DFT results

## pristine (111) face of Cu2O, ordered monolayer of the carboxylic acid C8H8O2 (R-COOH → RCOO* + H*, R = benzyl, H* on a surface anion), 3-molecule cell, 4.84 molecules/nm²
rev-vdW-DF2 results
remark: this kind of calculation missed its lab check; such tilts were far too large; a non-stoichiometric surface may be more stable; not every molecule is bonded to the surface; protons moved, so the layer isn't quite the equation's product; includes a rearrangement of the surface
average inclination of the tails to the substrate normal: 24 deg

## clean hexagonal La2O3(0001), ordered monolayer of the carboxylic acid C7H6O2 (R-COOH → RCOO* + H*, R = phenyl, H* on a surface anion), 2-molecule cell, 3.74 molecules/nm²
rev-vdW-DF2 results
remark: this kind of calculation missed its lab check; such tilts were far too large; includes a rearrangement of the surface
average inclination of the tails to the substrate normal: 29 deg

## bare anatase TiO2(101), ordered monolayer of the carboxylic acid C8H8O2 (R-COOH → RCOO* + H*, R = benzyl, H* on a surface anion), 3.45 molecules per nm², 2 per cell
rev-vdW-DF2 results
remark: this kind of calculation missed its lab check; such tilts were far too large
average inclination of the tails to the substrate normal: 69 deg

## bare AlN(10-10), ordered monolayer of the phosphonic acid C12H11O3P (R-PO(OH)2 → RPO3H* + H*, R = biphenyl-4-yl, H* on a surface anion), 2.59 molecules per nm², 2 per cell
rev-vdW-DF2 results
remark: this kind of calculation missed its lab check; such tilts were far too large; protons moved, so the layer isn't quite the equation's product
average inclination of the tails to the substrate normal: 56 deg

## pristine (100) face of MgO, ordered monolayer of the thiol C12H26S (R-SH → RS* + H*, R = dodecyl, H* on a surface anion), 2-molecule cell, 3.25 molecules/nm²
rev-vdW-DF2 results
remark: this kind of calculation missed its lab check; such tilts were far too large; protons moved, so the layer isn't quite the equation's product
average inclination of the tails to the substrate normal: 56 deg

## bare RuO2(110), ordered monolayer of the alcohol C4H10O (R-OH → RO* + H*, R = butyl, H* on a surface anion), 5.1 molecules per nm², 2 per cell
rev-vdW-DF2 results
remark: this kind of calculation missed its lab check; r2SCAN+rVV10's magnetism here may be an artefact; such tilts were far too large; protons moved, so the layer isn't quite the equation's product; without spin, though the layer may be magnetic
average inclination of the tails to the substrate normal: 23 deg

## Si(111), with one OH on each top Si atom, ordered monolayer of the silanetriol C4H12O3Si (O-H* + R-Si(OH)3 → O-Si(OH)2R* + H2O, R = butyl), 2-molecule cell, 3.91 molecules/nm²
rev-vdW-DF2 results
remark: this kind of calculation missed its lab check; such tilts were far too large; the silanes aren't cross-linked
average inclination of the tails to the substrate normal: 20.5 deg

## clean silver (111) surface, ordered monolayer of the alcohol C12H26O (R-OH → RO* + ½ H2, R = dodecyl), 2-molecule cell, 5.56 molecules/nm²
rev-vdW-DF2 results
remark: this kind of calculation missed its lab check; such tilts were far too large
average inclination of the tails to the substrate normal: 27.5 deg

## bare monoclinic ZrO2(001) substrate, ordered monolayer of the thiol C6H6S (R-SH → RS* + H*, R = phenyl, H* on a surface anion), 2-molecule cell, 2.48 molecules/nm²
rev-vdW-DF2 results
remark: this kind of calculation missed its lab check; such tilts were far too large
average inclination of the tails to the substrate normal: 56 deg

## clean tantalum (110) surface, ordered monolayer of the carboxylic acid C7HF5O2 (R-COOH → RCOO* + ½ H2, R = pentafluorophenyl), 2-molecule cell, 4.35 molecules/nm²
rev-vdW-DF2 results
remark: this kind of calculation missed its lab check; such tilts were far too large; a carboxylate has bent over, and binds through its carbon too
average inclination of the tails to the substrate normal: 16.5 deg

## clean rhodium (111) surface, ordered monolayer of the phosphonic acid C12H24F3O3P (R-PO(OH)2 → RPO3H* + ½ H2, R = 12,12,12-trifluorododecyl), 2-molecule cell, 4.6 molecules/nm²
rev-vdW-DF2 results
remark: this kind of calculation missed its lab check; such tilts were far too large
average inclination of the tails to the substrate normal: 32.5 deg

## rutile SnO2, clean (110) surface, ordered monolayer of the thiol C6H6S (R-SH → RS* + H*, R = phenyl, H* on a surface anion), 2-molecule cell, 3.11 molecules/nm²
rev-vdW-DF2 results
remark: this kind of calculation missed its lab check; sensitive to the slab's thickness; such tilts were far too large
average inclination of the tails to the substrate normal: 46 deg

## bare Al(111), ordered monolayer of the carboxylic acid C7HF5O2 (R-COOH → RCOO* + ½ H2, R = pentafluorophenyl), 3.63 molecules per nm², 2 per cell
rev-vdW-DF2 results
remark: this kind of calculation missed its lab check; such tilts were far too large
average inclination of the tails to the substrate normal: 6.5 deg

## clean nickel (111) surface, ordered monolayer of the carboxylic acid C13H10O2 (R-COOH → RCOO* + ½ H2, R = biphenyl-4-yl), 2-molecule cell, 4.81 molecules/nm²
rev-vdW-DF2 results
remark: this kind of calculation missed its lab check; such tilts were far too large
average inclination of the tails to the substrate normal: 2 deg

## rutile GeO2, clean (110) surface, ordered monolayer of the amine C6H7N (R-NH2 → RNH2*, R = phenyl), 3-molecule cell, 4.2 molecules/nm²
rev-vdW-DF2 results
remark: this kind of calculation missed its lab check; sensitive to the slab's thickness; such tilts were far too large; not every molecule is bonded to the surface
average inclination of the tails to the substrate normal: 38.7 deg

## pristine (10-10) face of GaN, ordered monolayer of the carboxylic acid C7H5F9O2 (R-COOH → RCOO* + H*, R = 1H,1H,2H,2H-perfluorohexyl, H* on a surface anion), 2-molecule cell, 2.43 molecules/nm²
rev-vdW-DF2 results
remark: this kind of calculation missed its lab check; such tilts were far too large
average inclination of the tails to the substrate normal: 63 deg

## clean gold (111) surface, ordered monolayer of the thiol C11H24OS (R-SH → RS* + ½ H2, R = 11-hydroxyundecyl), 2-molecule cell, 5.49 molecules/nm²
rev-vdW-DF2 results
remark: this kind of calculation missed its lab check; without the metal adatoms that real thiolates bind; such tilts were far too large; without the herringbone reconstruction
average inclination of the tails to the substrate normal: 22.5 deg